Simulation summary

crystal & symmetry & case & theory & remark & result & observed \\
\hline
WSi$_2$ & - & (110) surface slab, thickness of about 11 Å, with substitution of the outermost W by Mo & DFT (PBE) & - & E$_{vac}$ − E$_F$ 4.1 eV & - \\
SnC(10-10) surface & P6$_3$mc, no. 186 & hydrogen-terminated film, 12.3 Å thick & DFT (PBEsol) & - & theoretical E$_g$ (direct) 1.527 eV & - \\
ScTaO$_4$ & P2$_1$, no. 4 & - & LAK & doubtful: it includes the strain energy of another functional's geometry & enthalpy of formation -3.5 eV atom⁻¹ & - \\
hcp Al(11-20) surface & - & 21.5 Å thick film & EAM (force field) & - & surface formation energy 1.0 J/m² & Al (fcc, Fm-3m): mean surface energy 1.169 J/m² (polycrystal, ultrasonic measurement) \\